{"compound": "La2LuAlO6", "space_group": "R-3", "system": "-2.25% biaxial strain in the (0001) plane, other dimensions held", "method": "PBE", "mean distance to the nearest neighbour [Å]": 2.022, "shortest distance from Lu to its first shell of neighbours [Å]": 2.137, "longest distance from Lu to its first shell of neighbours [Å]": 2.137}